Formula & Symmetry & Method & E(lowest non-FM order) − E(FM) [meV per magnetic atom] \\
\hline
tetragonal NpAl₂Si & P4/mmm, no. 123 & r2SCAN & -64 \\
tetragonal NpGe₃ & P4/mmm, no. 123 & r2SCAN & -171 \\